* low-cristobalite SiO2(101) (single-silanol coverage: 4.9 nm⁻²), band of the O-H stretch of weakly hydrogen-bonded OH bonded to Si (one mode per cell) at the reacting site after the step O-MoCl4* + H2S → O-MoCl3(SH)* + HCl (earlier: MoCl5 binds at O-H and loses Cl as HCl), 1.6 nm² cell: GGA-PBEsol (remark: not checked against measurements; the product may have lower forms) IIR per cell (E ⊥ surface) 21 km/mol